Calculated properties

At the SevenNet-l3i5 (machine-learned potential) level, CrFeB2 in #109 shows a formation energy of -0.48 eV/atom. According to r2SCAN, ordered HgBr0.5I0.5 in #107 has a calculated smallest direct gap of 2.641 eV. According to PBEsol, Ni2BiBr in #115 has a formation energy of 0.22 eV/atom. According to HSE06@PBE, Li2ZrWO6 in #146 (-3% equibiaxial strain in (0001)) has a calculated smallest direct gap of 5.025 eV.